Calculated properties

CoW<sub>4</sub>MoTa<sub>6</sub> (Imm2)
functional: PET-OMat-S (machine-learned potential)
transverse speed of sound in a polycrystal: 2.230 km/s
elastic Debye temperature: 292.0 K

Zn<sub>4</sub>Pt<sub>4</sub>La<sub>3</sub> (Immm)
functional: PET-OMAD-S (machine-learned potential)
volume: 19.9 Å³ per atom

chalcopyrite ZnSiAs<sub>2</sub>, Nb<sub>Zn</sub> defect, with 10% niobium
functional: DFT-HSE06
theoretical gap between filled and empty levels: 0.607 eV
net spin moment of the cell: 1 μB
largest spin moment on one atom: 0.639 μB

(1 0 0) PuOF surface (P4/nmm), 5.9 Å thick film
functional: DFT-PBEsol
surface energy: 0.95 J/m²

InZn<sub>12</sub> (I4/mmm)
functional: MVS
density of states within about 0.4 eV of the Fermi level: 0.306 states/eV per atom

CdMgCa<sub>4</sub>P<sub>2</sub>As<sub>2</sub> (Cm)
functional: DFT-PBEsol
mean electron mass: 0.36 electron masses

CsK2Cr3Te6 (C2/m)
functional: DFT-PBEsol
bulk modulus: 37 GPa

(0 1 0) NiNaO<sub>2</sub> surface (P2<sub>1</sub>/c), 13.5 Å thick film
functional: HSEsol
theoretical band gap: 2.05 eV

corundum-type In<sub>2</sub>O<sub>3</sub>
functional: DFT-HSE06
theoretical widest gap near the Fermi level: 2.700 eV
theoretical gap between filled and empty levels: 2.700 eV
expt.: band gap 3.0 eV (corundum type, approximate)

LaRhSi (P213), (001) surface, 6.3 Å film
functional: PBEsol+DMFT
largest lasting moment of a d shell in the paramagnet: 0.050 μB
largest instantaneous moment of a d shell: 1.157 μB
mass enhancement of the quasiparticles: 1.034

WMoPd4 (P4/mmm)
functional: EAM (force field)
lowest optical phonon at the zone centre (negative if imaginary): 48.01 cm⁻¹

Zn<sub>2</sub>Si<sub>3</sub>O<sub>8</sub> (C2/m), V<sub>O</sub><sup>×</sup> defect (next to 3 Si and 1 Zn), 39-site supercell
functional: DFT-HSE06
mean outward shift of the defect site's first shell of neighbours: -0.132 Å
largest shift of a host atom: 0.643 Å

L10 PtNi (P4/mmm), W<sub>Pt</sub> defect, 1-in-16 replacement
functional: DFT-PBEsol
density of states within about 0.4 eV of the Fermi level: 1.509 states/eV per atom
spin polarisation near the Fermi level: -16.52 %
net spin moment of the cell: 7.47 μB
largest spin moment on one atom: 0.402 μB

tetragonal perovskite NbKO<sub>3</sub>, Cr<sub>Nb</sub> defect, with 25% chromium
functional: Hartree-Fock
theoretical widest gap near the Fermi level: 9.959 eV
theoretical gap between filled and empty levels: 9.959 eV

Ga<sub>3</sub>InTeSe<sub>2</sub>S (Pm)
functional: HSE06+D3
mean distance from Ga to its 4 nearest neighbours: 2.492 Å
mean distance from In to its 4 nearest neighbours: 2.634 Å

Nb2Mo2O11 (R-3m), sheet, 1 layer
functional: HSE12
theoretical band gap: 4.17 eV

(0 0 1) MnTiSb surface (P4/nmm), 18.1 Å thick film
functional: r²SCAN+rVV10
density of states within about 0.2 eV of the Fermi level: 0.439 states/eV per atom

Ca3Au4Zn2In2 (P-3m1), neutral Au interstitial, 33-atom cell
functional: DFT-r2SCAN
density of states within about 0.4 eV of the Fermi level: 0.420 states/eV per atom

IrZrSi, thin (100)-oriented layer, roughly 13 Å in thickness, outermost Si sites occupied by Pb
functional: DFT-HSE06
theoretical band gap: 0.00 eV

PtNi<sub>5</sub>Fe (Imm2)
functional: SevenNet-0 (machine-learned potential)
shear modulus (Hill average): 66.97 GPa
Young's modulus (Hill average): 183.5 GPa
highest zone-centre vibration of the computed cell: 281.8 cm⁻¹
energy of mixing from FeNi6 and FePt6 in the Immm structure: 5.949 meV/atom
Poisson's ratio (Hill average): 0.370
longitudinal speed of sound in a polycrystal: 5.428 km/s

DyAg2In (Fm-3m), (110) surface, 4.9 Å film
functional: PBEsol+D3(BJ)+U
work function: 3.53 eV

Mo2SeS3, sheet
functional: SCAN
remark: doubtful
electron affinity: 4.50 eV

RhSb (Pnma), (001) surface, 12.6 Å film
functional: DFT-PBEsol
density of states within about 0.2 eV of the Fermi level: 0.404 states/eV per atom

Au13Cu3 (Amm2), neutral Cu-on-Au antisite (site 1 of 7), 32-atom cell, Au-rich
functional: DFT-r2SCAN
defect formation energy: -0.11 eV